Computed values

tetragonal BaWS₄ (space group I4₁/a); PBE0+SOC; min. optical phonon freq. at Γ (imag. as negative) 10.13 cm-1
orthorhombic In₃P₂As (space group C222); PBEsol; min. optical phonon freq. at Γ (imag. as negative) 54.24 cm-1; average lattice thermal conductivity at 300 K 32.50 W m⁻¹ K⁻¹; κl,avg (300 K, no isotope scattering) 32.62 W m⁻¹ K⁻¹
monoclinic ordered PbCaI₀.₅Br₃.₅ (space group Cm); HSE06+D3(BJ); min. optical phonon freq. at Γ (imag. as negative) 20.67 cm-1
AlB2-type ZrB₂, -1.6% uniaxial strain along [1-100]; r2SCAN; min. optical phonon freq. at Γ (imag. as negative) 450.6 cm-1